Calculations on tetragonal ZrCu₆Al [P4/mmm] (on the lattice of ZrPt6Al) with PBEsol yield a bulk modulus of 66 GPa.

Calculations on C26H8Br2F14N2O4 [P-1] with evGW0@r2SCAN yield a computed smallest direct gap of 3.949 eV.

With rev-vdW-DF2, we obtain for monoclinic PtTa₂Te₆ [C2/m] a volume of 26 Å³/atom.

Calculations on tetragonal TaNi₄Al₅ [P4/mmm] (+0.5% biaxial strain in the (001) plane) with rMS-RPBEl yield a density of states within about 0.2 eV of the Fermi level of 0.406 states/eV per atom, an energy relative to the unstrained cell of 0.245 meV/atom and a mean in-plane stress, positive in tension of 1.018 GPa.

Calculations on orthorhombic Rb₂Li₂ZrTe₄ [C222] with PBEsol yield a lowest optical phonon at the zone centre (negative if imaginary) of 30.56 cm⁻¹.

Calculations on orthorhombic C₁₂H₈O₄S₄ [C222₁] (+2.4% biaxial strain in the (001) plane, other dimensions held) with LDA yield a computed band gap of 1.4 eV.

With WC, we obtain for tetragonal MnFe₅Pt₂ [I4/mmm] (on the lattice of MnFe5Co2) a magnetic moment of 1.7 μB/atom.

With PET-OMat-S (machine-learned potential), we obtain for Zr2V3Cr [R-3m] a shear modulus (Hill average) of 28.72 GPa, a Young's modulus (Hill average) of 80.22 GPa, an elastic constant C11 of 174.1 GPa, an elastic constant C12 of 99.51 GPa, an elastic constant C13 of 108.2 GPa and an elastic constant C33 of 188.4 GPa.

Calculations on rhombohedral Hf₂PtSe₆ [R3̄] with CAM-B3LYP yield a computed smallest direct gap of 4.101 eV.

With PBEsol, we obtain for TcPt3O6 [Cmmm] (+3% biaxial strain in the (010) plane) a volume of 12 Å³/atom.

With r²SCAN, we obtain for monoclinic Ag₃TeSe₄ [C2/m] a volume of 22 Å³/atom.

Calculations on monoclinic Pt₃NiGe₄ [Pm] with PBEsol yield an elastic Debye temperature of 302.0 K.

With PBEsol, we obtain for tetragonal Y₃Os₂Au [P4/mmm] a volume of 20 Å³/atom.

In the lab, AgInS2 (I-42d) shows a = 5.828, c = 11.19 Å (chalcopyrite, 298 K, low-temperature form) and a density of 5 g/cm³ (chalcopyrite, X-ray). Calculations on tetragonal AgInS₂ with HSE06 yield a lattice constant a of 5.913 Å, a lattice constant c of 11.35 Å, a density of 4.799 g/cm³, a mean distance to the nearest neighbour of 2.502 Å, a shortest distance from S to its first shell of neighbours of 2.475 Å and a longest distance from S to its first shell of neighbours of 2.580 Å.

With r²SCAN, we obtain for As2Te3 [R-3c] a density of states within about 0.2 eV of the Fermi level of 0.118 states/eV per atom.

With SevenNet-l3i5 (machine-learned potential), we obtain for monoclinic Bi₃SbO₂S₄ [Cm] (at 6 GPa) a volume of 20 Å³/atom.